DFT results

L10 PdZn (P4/mmm) by optB88-vdW => density of states within about 0.2 eV of the Fermi level 0.206 states/eV per atom, mean Fermi velocity 10.78 10⁵ m/s, Drude plasma energy (mean over directions) 7.390 eV, Drude plasma energy (in the basal plane) 6.369 eV, Drude plasma energy (along c) 9.095 eV, resistivity times mean free path, ρλ (mean over directions) 10.95 10⁻¹⁶ Ω m²
La4AgHgCu2Sb8 (I-42m) by DFT-PBE => theoretical band gap 0.0 eV
Zn4S3O (Cm, monoclinic), +1.2% (010) biaxial strain by DFT-PBEsol => mean electron effective mass 0.15 m_e
Ge2N2O (Cmc21, orthorhombic), -0.5% (001) biaxial strain by DFT-PBEsol => hole mass (harmonic mean over directions) 1.503 m_e, energy relative to the unstrained cell 0.474 meV/atom, mean in-plane stress, positive in tension -0.948 GPa
Bi (Fm-3m, cubic) by LAK => density of states within about 0.2 eV of the Fermi level 0.695 states/eV per atom, mean Fermi velocity 13.01 10⁵ m/s
Sc3GaO6 (R3) by DFT-PBE => density 4.343 g/cm³, mean distance to the nearest neighbour 2.029 Å, lattice constant a 5.297 Å, lattice constant c 14.19 Å, mean distance from the Sc site to its 6 nearest neighbours 2.141 Å
SnSSe, 2D form, in-plane strain: -2%, biaxial by DFT-PBEsol (remark: without LO-TO splitting) => highest zone-center phonon frequency 339 cm-1
Rb4GaVF12 (P-3m1, trigonal), -1.5% uniaxial deformation along [0001] by DFT-PBE => theoretical smallest direct gap 1.090 eV
AuCu3Ge4 (P2/m, monoclinic), -3% uniaxial deformation along [100] by DFT-PBEsol => density of states within about 0.2 eV of the Fermi level 0.334 states/eV per atom, energy relative to the unstrained cell 8.146 meV/atom, uniaxial stress, positive in tension -5.648 GPa
ordered Zr0.5Ti0.5C (P-6m2, hexagonal) by DFT (LDA) => volume 11 Å³/atom
ε-CoSi, -4.5% (001) biaxial strain by WC (remark: doubtful) => mean in-plane stress, positive in tension -22.91 GPa
ordered Si0.5Sn0.5 (P63/mmc, hexagonal) by DFT (r2SCAN) => formation energy 0.5 eV/atom
ordered Hf0.5Zr0.5N (P4/mmm, tetragonal) by DFT (r2SCAN) => lattice constant a 3.216 Å, lattice constant c 4.553 Å, density 10.50 g/cm³, mean distance to the nearest neighbour 2.274 Å, shortest distance from Hf to its first shell of neighbours 2.274 Å, longest distance from Hf to its first shell of neighbours 2.276 Å
B3P2N (Cmc21, orthorhombic) by DFT (r2SCAN) => formation energy -0.4 eV/atom
ordered LiTa0.5Nb0.5O3 (P4/m, tetragonal) by DFT-PBE => theoretical smallest direct gap 2.339 eV
TiSiO4 (C2221, orthorhombic), at the lattice parameters of GeSiO4 by DFT (r2SCAN) => theoretical band gap 4.7 eV